Pd_Ge in zinc-blende Ge0.5Si0.5 (using elemental reference phases for the atomic chemical potentials) was studied in DFT-HSE06 (remark: a hybrid suits this metal reservoir poorly; not checked against measurements), where its formation energy with the Fermi level at midgap equals 0.99 eV, its stable charge state q at midgap EF equals 0.00 e, its defect formation energy at the valence band maximum (q = 0) equals 0.99 eV, its defect formation energy at the valence band maximum (q = -1) equals 1.65 eV and its defect formation energy at the valence band maximum (q = -2) equals 2.65 eV.
the reaction CHCHCHCHCCHC* → CCHCHCHCCHC* + H* on Rh(111) was studied in r2SCAN+rVV10//rev-vdW-DF2 (remark: the same calculation in rev-vdW-DF2 missed its lab check; the slab's lower magnetic state isn't used), where its activation energy from the adsorbed reactant equals 0.35 eV.
Within ωB97M-V/C-PCM//B3LYP-D4, the aqueous cleavage of the Ge-S bond of GeH2(OH)-SGeH3 (a cluster model of GeS2) by H3PO4 (3 further explicit waters, etchant at 1 mol/L, direct path with no adduct) (remark: this method missed its lab check; the change with temperature is unreliable) is found to have a log10 of the Eyring rate constant per bond (s⁻¹) at 80 °C and 1 M etchant of -1.0 and a log10 of the Eyring rate constant per bond (s⁻¹) at 160 °C and 1 M etchant of -0.3.
the gas-phase reaction Al(SiH3)Cl2 → Al(SiH3)Cl + Cl was studied in CCSD(T)//PBE0-D3(BJ) (remark: not checked against measurements), where its bond dissociation energy at 298 K (as an enthalpy) equals 483.2 kJ mol⁻¹.
the (111) surface of fcc iridium covered by an ordered oxygen overlayer of one atom per primitive surface cell (1×1 lateral periodicity) was studied in LAK + Boltzmann transport (remark: the same calculation in r2SCAN missed its lab check; the layer's order was imposed; the layer has no moiré or disorder to scatter from), where its degree of diffuse electron scattering, 1 - p (0 when purely specular) equals 0.473 and its Δρ·d per surface, thick-film limit equals 2.80 μΩ cm nm.
Within scalar-relativistic PBE0, an isolated Li⁰–C⁰ atom pair (lowest-energy state found, with respect to the isolated atoms) (remark: not checked against measurements) is found to have an E_int at R = 0.05 Å of 3906.7 eV, an E_int at R = 0.07 Å of 2527.8 eV, an E_int at R = 0.1 Å of 1549.8 eV, an E_int at R = 0.125 Å of 1121.0 eV, an E_int at R = 0.15 Å of 848.0 eV and an E_int at R = 0.2 Å of 523.7 eV.
Al(C2H5)2I adsorbate on Al3Ti(110), Al-terminated was studied in r2SCAN+rVV10//rev-vdW-DF2 (remark: the same calculation in rev-vdW-DF2 missed its lab check on binding energies; some starts fell apart, so it may be short-lived), where its harmonic ΔG_ads at 200 °C, 10 Pa equals -0.04 eV, its harmonic ΔG_ads at 300 °C, 10 Pa equals 0.25 eV and its harmonic ΔG_ads at 400 °C, 10 Pa equals 0.53 eV.
Ru on Ti's site at the coherent twin boundary through the cations on (111) in TiN (space group Fm-3m) was studied in DFT-r2SCAN, where its QTAIM charge of Ru in the site adjacent to the fault plane equals 0.51 e, its nearest-neighbor distance of Ru on the site nearest the fault plane equals 2.088 Å, its Bader charge on Ru in the bulk-like region far from the fault equals 0.98 e, its shortest interatomic distance to Ru at a site far from the fault equals 2.145 Å and its V_rel (far from the fault) equals 0.7 Å3.
Within LAK ΔSCF on r2SCAN geometries, an O atom (neighbours Ga at 1.87 Å (which has 5 O), Zn at 1.91 Å (4 O), In at 2.10 Å (5 O); 2.56 Å from the defect) at interstitial H (charge -1; as H on metal; nearest metals Zn at 1.6 Å, In at 2.0 Å, Zn at 2.5 Å, Zn at 2.5 Å and Ga at 3.0 Å) in amorphous-phase InGaZnO4 (remark: not checked against measurements; a learned potential made the glass; usually not the lowest form at this charge; without the cell's charged background, about 0.2 eV higher per unit of positive charge) is found to have a XPS chemical shift ΔEb of the O 1s level relative to its mean in the defect-free film of -0.47 eV.
Within PBE0-D3(BJ), gaseous Sn(hmds)2 (hmds: bis(trimethylsilyl)amido) is found to have a dipole moment of the molecule, μ of 0.46 D, an energy of the highest-lying occupied molecular orbital of -6.23 eV, a theoretical HOMO-LUMO energy gap of 4.31 eV, a vibrational zero-point energy of 1201.2 kJ mol⁻¹, an absolute entropy at 298 K (standard state) of 845 J/(mol K) and a calculated harmonic wavenumber of the strongest IR absorption band of 869 cm^-1.
Within RPBE//rev-vdW-DF2, bromine transfer from adsorbed SiBr2I to the Si-terminated TiSi(210) surface (b < c < a setting) to form adsorbed SiBrI (remark: the saddle is mainly another motion than the bond's breaking) is found to have an activation energy from the adsorbed reactant of 0.10 eV.
gaseous MoHCl2 (name: dichlorohydridomolybdenum) was studied in ωB97M-V without VV10//ωB97X-D3(BJ), where its μ_tot equals 1.53 D.